DFT results

Task: estimate the HSE03 result for LaYMn2Os2P4 in C222.
Answer: near-Fermi-level density of states (DOS, window half-width ≈ 0.2 eV) 0.374 states/eV per atom

Task: estimate the HISS result for Ba2SrRuSe6 in R-3.
Answer: near-Fermi-level density of states (DOS, window half-width ≈ 0.2 eV) 0.400 states/eV per atom, near-E_F spin polarization -91.37 % and largest on-site spin moment 2.052 Bohr magnetons

Q: What does OFR2 give for BaNi3 in R-3m (+1% uniaxial strain along [0001])?
A: The near-Fermi-level density of states (DOS, window half-width ≈ 0.2 eV) is 0.886 states/eV per atom, the average v_F is 2.895 10⁵ m/s, the ΔE vs. the undeformed cell is 0.543 meV per atom and the uniaxial stress (tension positive) is 1.250 GPa.

Task: estimate the LDA result for TaNbMo8 in Cmmm (+2% biaxial strain in the (001) plane) (remark: doubtful).
Answer: near-Fermi-level density of states (DOS, window half-width ≈ 0.2 eV) 0.519 states/eV per atom

Q: What does rVV10 give for Zr3SSeTe4 in P3m1 (-2% biaxial strain in the (0001) plane)?
A: The near-Fermi-level density of states (DOS, window half-width ≈ 0.2 eV) is 0.306 states/eV per atom, the ΔE vs. the undeformed cell is 6.797 meV per atom and the average in-plane stress (tensile positive) is -1.966 GPa.

Q: What does MS0 give for Hf4CF3 in Pm-3m?
A: The near-Fermi-level density of states (DOS, window half-width ≈ 0.2 eV) is 0.523 states/eV per atom.

Q: What does r2SCAN give for Ti4IrZn3 in P4/mmm?
A: The near-Fermi-level density of states (DOS, window half-width ≈ 0.2 eV) is 0.738 states/eV per atom.

Q: What does rev-vdW-DF2 give for Pt3Cd in P4/mmm?
A: The near-Fermi-level density of states (DOS, window half-width ≈ 0.2 eV) is 1.153 states/eV per atom and the average v_F is 3.434 10⁵ m/s.

Q: What does r2SCAN+SOC give for Mo4N3 in R-3m?
A: The near-Fermi-level density of states (DOS, window half-width ≈ 0.2 eV) is 0.577 states/eV per atom.

Q: What does HSE06 give for TiV2C2 in R-3m?
A: The near-Fermi-level density of states (DOS, window half-width ≈ 0.2 eV) is 0.224 states/eV per atom, the Voigt–Reuss–Hill shear modulus is 158.0 GPa, the isotropic Young's modulus in the Voigt–Reuss–Hill (VRH) scheme is 394.1 GPa, the C11 is 511.7 GPa, the C12 is 138.6 GPa and the C13 is 127.2 GPa.

Task: estimate the HSE06 result for Ta2RhPd in P4/mmm.
Answer: near-Fermi-level density of states (DOS, window half-width ≈ 0.2 eV) 0.590 states/eV per atom, average v_F 6.389 10⁵ m/s, Voigt–Reuss–Hill shear modulus 87.62 GPa, isotropic Young's modulus in the Voigt–Reuss–Hill (VRH) scheme 234.1 GPa, C11 412.5 GPa and C12 152.1 GPa

Task: estimate the GAM result for La2PdCu in P4/mmm.
Answer: near-Fermi-level density of states (DOS, window half-width ≈ 0.2 eV) 1.253 states/eV per atom, average v_F 3.049 10⁵ m/s, direction-averaged ω_p 3.913 eV, unscreened plasma energy in the basal plane 4.039 eV, ħω_p,c 3.648 eV and bulk resistivity × MFP, directional mean 12.03 10⁻¹⁶ Ω m²

Task: estimate the TM result for LaAu2Si2 in I4/mmm.
Answer: near-Fermi-level density of states (DOS, window half-width ≈ 0.2 eV) 0.257 states/eV per atom

Q: What does mTASK give for MoPtNi2 in Pmm2?
A: The near-Fermi-level density of states (DOS, window half-width ≈ 0.2 eV) is 1.025 states/eV per atom and the average v_F is 2.891 10⁵ m/s.

Q: What does PBEsol give for YRh3Al2 in P6/mmm (fixed YCu3Al2 cell)?
A: The near-Fermi-level density of states (DOS, window half-width ≈ 0.2 eV) is 0.612 states/eV per atom, the direction-averaged ω_p is 5.327 eV, the unscreened plasma energy in the basal plane is 3.997 eV, the ħω_p,c is 7.292 eV, the bulk resistivity × MFP, directional mean is 9.522 10⁻¹⁶ Ω m² and the resistivity–mean free path product in the basal plane is 13.73 10⁻¹⁶ Ω m².

Task: estimate the HLE17 result for SrCu2Si2 in I4/mmm.
Answer: near-Fermi-level density of states (DOS, window half-width ≈ 0.2 eV) 0.321 states/eV per atom

Task: estimate the BEEF-vdW result for Y2CuZnP2O2 in P-4m2 (fixed Y2CuZnAs2O2 cell).
Answer: near-Fermi-level density of states (DOS, window half-width ≈ 0.2 eV) 0.218 states/eV per atom

Q: What does r2SCAN+rVV10 give for Ta2MoIr in P4/mmm (fixed Ta2MoCo cell)?
A: The near-Fermi-level density of states (DOS, window half-width ≈ 0.2 eV) is 0.557 states/eV per atom and the average v_F is 5.241 10⁵ m/s.

Q: What does r2SCAN give for RuPd5 in P-62m (-1.5% axial strain in the [11-20] direction) (remark: doubtful: the average over energy may be far from the value at the Fermi level itself, and can even change the other way)?
A: The near-Fermi-level density of states (DOS, window half-width ≈ 0.2 eV) is 1.822 states/eV per atom.

Q: What does HSE06 give for TaMoSi2As2 in P4mm?
A: The near-Fermi-level density of states (DOS, window half-width ≈ 0.2 eV) is 0.242 states/eV per atom.

Task: estimate the r2SCAN result for Au4AgSn3 in Pmm2.
Answer: near-Fermi-level density of states (DOS, window half-width ≈ 0.2 eV) 0.369 states/eV per atom

Q: What does HSE06 give for Fe2Pd2Al in R-3m?
A: The near-Fermi-level density of states (DOS, window half-width ≈ 0.2 eV) is 0.427 states/eV per atom, the near-E_F spin polarization is -51.85 %, the C11 is 218.3 GPa, the C12 is 108.3 GPa, the C13 is 89.40 GPa and the C33 is 206.3 GPa.

Task: estimate the HSE06 result for HfRuCuSi2 in I-4m2.
Answer: near-Fermi-level density of states (DOS, window half-width ≈ 0.2 eV) 0.525 states/eV per atom

Q: What does HSE06 give for Ba3Y in Cmmm?
A: The near-Fermi-level density of states (DOS, window half-width ≈ 0.2 eV) is 0.973 states/eV per atom and the average v_F is 2.561 10⁵ m/s.